compound & system & functional & remark & result \\
\hline
O vacancy near the amorphous HfO$_{2}$/amorphous InGaZn$_{4}$O$_{7}$ interface & 2.7 Å into the amorphous InGaZn4O7 from interface 1, at a site bonded to 1 Ga + 3 Zn & DFT-HSE06 & one site in one model; a metastable level; the glass itself may hold the carrier; this method missed its lab check; includes rebonding & vertical transition level relative to the a-InGaZn$_{4}$O$_{7}$ valence band maximum, q = 0 → +1 0.72 eV; lattice relaxation energy following the vertical 0 → +1 transition 1.46 eV; ΔQ between the relaxed geometries of charge states +1 and 0 15.3 amu^½ Å \\
O vacancy near the amorphous Al$_{2}$O$_{3}$/amorphous InGaZn$_{4}$O$_{7}$ interface & 2.2 Å into the amorphous InGaZn4O7 from interface 1, at a site bonded to 4 Zn & DFT-HSE06 & one site in one model; a metastable level; the glass itself may hold the carrier; this method missed its lab check; includes rebonding & vertical transition level relative to the a-InGaZn$_{4}$O$_{7}$ valence band maximum, q = +1 → 0 2.70 eV; lattice relaxation energy following the vertical +1 → 0 transition 1.06 eV; vertical transition level relative to the a-InGaZn$_{4}$O$_{7}$ valence band maximum, q = 0 → +1 0.34 eV; lattice relaxation energy following the vertical 0 → +1 transition 1.30 eV; ΔQ between the relaxed geometries of charge states +1 and 0 6.3 amu^½ Å \\